| Formula | System | Method | Remark | Result |
|---|---|---|---|---|
| bare NiAl(110) | surface Ni atom (bonded to 6 Al and 3 Ni, and to S of the adsorbate; 0.2 Å below the adsorbate-free surface's top heavy atom) beside reacted SOCl2 (split into OS (on Al and Ni) and 2 × Cl (on Al and Ni)), coverage 1.08 per nm² | RPBE ΔSCF on r2SCAN+rVV10 geometries | its lab check passed, but had no case like this; other products may be lower | Ni 2p3/2 core-level binding energy (CLBE, Fermi-level reference, aligned to one measured peak) 852.93 eV; Ni 2p3/2 binding energy shift relative to the substrate peak 0.06 eV |
| clean NiSi(010) (Pnma setting, b the shortest axis) | - | PBEsol ΔSCF on r2SCAN+rVV10 geometries | its lab check passed, but had no case like this; the thin slab distorts; the surface is metastable, as it has a lower form; its calibration, in a metal, may not carry over | nickel 2p3/2 photoemission binding energy E_b of the bulk interior line, on a Fermi-referenced scale anchored to one measured line 853.66 eV |